We ran r²SCAN on CaY3Zn8 [R3m] and found that its atomic volume is 19.0 A^3/atom.
When triclinic Ag₂HgSnS₃Se [P1] is calculated with PBEsol, the atomic volume is 24.8 A^3/atom.